DFT results

Task: estimate the r²SCAN result for the V_Co–Ar complex in cobalt disilicide in Fm-3m (remark: not checked against measurements).
Answer: log₁₀(N_vac/N_host) for a trapped Ar fraction of 0.5 at T = 100 °C -22.3, log₁₀(N_vac/N_host) for a trapped Ar fraction of 0.5 at T = 400 °C -12.2 and log₁₀(N_vac/N_host) for a trapped Ar fraction of 0.5 at T = 800 °C -7.5

Task: estimate the PBEsol on rescaled r²SCAN geometries result for Ar trapped at a vacancy in Pt in Fm-3m (remark: not checked against measurements; run without spin, though r2SCAN would give the crystal moments; the small cell strains the interstitial, raising its energy).
Answer: log₁₀(N_vac/N_host) for a trapped Ar fraction of 0.5 at T = 100 °C -83.3, log₁₀(N_vac/N_host) for a trapped Ar fraction of 0.5 at T = 400 °C -45.8 and log₁₀(N_vac/N_host) for a trapped Ar fraction of 0.5 at T = 800 °C -28.4

Task: estimate the r²SCAN+rVV10 on rescaled r²SCAN geometries result for the V_W–Ar complex in tungsten mononitride in Pm-3m (remark: not checked against measurements; the lowest interstitial has a host atom off its site, which may take a high barrier to reach; in the undisturbed crystal it would dissolve less, bind to vacancies much more strongly and perhaps move faster; the small cell strains the interstitial, raising its energy).
Answer: log₁₀(N_vac/N_host) for a trapped Ar fraction of 0.5 at T = 100 °C -79.1, log₁₀(N_vac/N_host) for a trapped Ar fraction of 0.5 at T = 400 °C -43.9 and log₁₀(N_vac/N_host) for a trapped Ar fraction of 0.5 at T = 800 °C -27.6

Q: What does RPBE on rescaled r²SCAN geometries give for the V_N–Ar complex in ditantalum nitride in P-31m (most stable of the nonequivalent N vacancy sites) (remark: not checked against measurements; the lowest interstitial has a host atom off its site, which may take a high barrier to reach; in the undisturbed crystal it would dissolve less, bind to vacancies more strongly and perhaps move faster)?
A: The log₁₀(N_vac/N_host) for a trapped Ar fraction of 0.5 at T = 100 °C is -16.2, the log₁₀(N_vac/N_host) for a trapped Ar fraction of 0.5 at T = 400 °C is -9.3 and the log₁₀(N_vac/N_host) for a trapped Ar fraction of 0.5 at T = 800 °C is -6.1.